Simulation summary

hexagonal lanthanum(III) oxide, O vacancy defect (v<sub>O</sub>), charge -1, spin 1/2, on the O site with 6 La at a mean 2.73 Å, about C3v symmetry | DFT-HSE06 (remark: this charge is never the stable one; the defect's images may have set the spin's place) | net spin on all the La atoms: 0.53 electrons | net spin on all the O atoms: 0.48 electrons